DFT results

HSE06 ΔSCF on r²SCAN+rVV10 geometries run on TiO2(110) (rutile, clean surface), surface Ti atom (bonded to 5 O, and to Cl of the adsorbate; 0.9 Å below the adsorbate-free surface's top heavy atom) beside reacted MoO2Cl2 (split into ClMoO2 (on O and Ti) and Cl (on Ti)), adsorption density 0.87 nm⁻² (remark: its lab check passed, but had no case like this; other products may be lower; less sure, as electrons probably drifted into a level that the hole pulls down; less sure for a transition metal in a compound) finished: Ti 2p3/2 core-level shift with respect to the substrate line = 0.13 eV